Simulation summary

SrPtAl2 (R-3m), (11-20) surface, 6.5 Å film; HSE06 (remark: doubtful: it includes the strain energy of another functional's geometry); surface formation energy 1.18 J m-2
FeN4(110) surface (P-1), 7.1 Å slab; MACE-MPA-0 (machine-learned potential); surface formation energy 1.44 J m-2
HgSnBi2(11-20) surface (R-3m), 4.4 Å slab; optB86b-vdW (remark: doubtful: it includes the strain energy of another functional's geometry); surface formation energy 0.39 J m-2
CsSrBr3(11-20) surface (R3c), 16.7 Å slab; HSE06 (remark: doubtful: it includes the strain energy of another functional's geometry); surface formation energy 0.19 J m-2
YSc4N5(100) surface (C2/m), 18.6 Å slab; r2SCAN; surface formation energy 3.14 J m-2
Pt5Zn(110) surface (P4/mmm), 9.7 Å slab; r2SCAN; surface formation energy 1.97 J m-2
Ca3Pd2Ag(110) surface (P4/mmm), 5.0 Å slab; PET-OMat-S (machine-learned potential); surface formation energy 0.55 J m-2
Zn2Cr3O8(100) surface (C2/m), 14.2 Å slab; PBEsol; surface formation energy 0.51 J m-2
rock-salt SrS (Fm-3m), (110) surface, 10.6 Å film; HISS (remark: doubtful: it includes the strain energy of another functional's geometry); surface formation energy 0.93 J m-2
IrPt8(110) surface (I4/mmm), 5.9 Å slab; vdW-DF2 (remark: doubtful: it includes the strain energy of another functional's geometry); surface formation energy 1.31 J m-2
La2NiAl4Ge2(101) surface (I4/mmm), 12.4 Å slab; r2SCAN; surface formation energy 1.12 J m-2
Ta4RhCo (P4/mcc), (101) surface, 7.8 Å film; HSE06 (remark: doubtful: it includes the strain energy of another functional's geometry); surface formation energy 2.82 J m-2
Pt4PdZn5 (P4/mmm), (110) surface, 8.0 Å film; HISS (remark: doubtful: it includes the strain energy of another functional's geometry); surface formation energy 1.77 J m-2
MoCo2Al (P4/mmm), (110) surface, 5.7 Å film; HSE06 (remark: doubtful: it includes the strain energy of another functional's geometry); surface formation energy 3.08 J m-2
Ta6Zn7(10-11) surface (R-3m), 4.3 Å slab; HSE06 (remark: doubtful: it includes the strain energy of another functional's geometry); surface formation energy 2.40 J m-2
VCo8 (I4/mmm), (110) surface, 10.4 Å film; MACE-MPA-0 (machine-learned potential); surface formation energy 2.68 J m-2
BaReF6 (R-3m), (11-20) surface, 7.5 Å film; SevenNet-0 (machine-learned potential); surface formation energy 0.11 J m-2
ordered Ta0.75Nb0.25P(100) surface (Imm2), 4.9 Å slab; r2SCAN; surface formation energy 2.46 J m-2
GaAl4N5 (I-4), (100) surface, 7.0 Å film; PBEsol; surface formation energy 4.10 J m-2
Ba2SnBi2(010) surface (Immm), 11.1 Å slab; r2SCAN+D3(BJ) (remark: doubtful: it includes the strain energy of another functional's geometry); surface formation energy 0.51 J m-2
La2Rh2Bi(100) surface (P4/mbm), 7.7 Å slab; PET-OMAD-S (machine-learned potential); surface formation energy 0.94 J m-2
WMo2Ru3(11-20) surface (P-6m2), 5.5 Å slab; PET-OMat-S (machine-learned potential); surface formation energy 2.59 J m-2
Nb4W5(100) surface (I4/mmm), 9.6 Å slab; r2SCAN; surface formation energy 3.77 J m-2
Cd3STe2(11-20) surface (P3m1), 11.1 Å slab; HSE06; surface formation energy 0.20 J m-2
tetragonal YC2 (I4/mmm), (001) surface, 12.3 Å film; r2SCAN+rVV10; surface formation energy 1.32 J m-2
LaCuAlSi2(100) surface (I-4m2), 6.1 Å slab; r2SCAN+SOC; surface formation energy 1.12 J m-2
Ga2Al3As3Sb2(100) surface (Imm2), 6.2 Å slab; r2SCAN; surface formation energy 0.74 J m-2
Cd5S3Te2 (Imm2), (100) surface, 8.6 Å film; LDA (remark: doubtful: it includes the strain energy of another functional's geometry); surface formation energy 0.39 J m-2
CsBH4(001) surface (F-43m), 14.4 Å slab; PBEsol; surface formation energy 0.09 J m-2
MnCoGe(10-10) surface (P63/mmc), 7.0 Å slab; LDA (remark: doubtful: it includes the strain energy of another functional's geometry); surface formation energy 2.50 J m-2
KAuSe (Cmcm), (100) surface, 9.7 Å film; optPBE-vdW (remark: doubtful: it includes the strain energy of another functional's geometry); surface formation energy 0.29 J m-2
PdNi3(010) surface (C2/m), 7.7 Å slab; MEAM (force field); surface formation energy 1.83 J m-2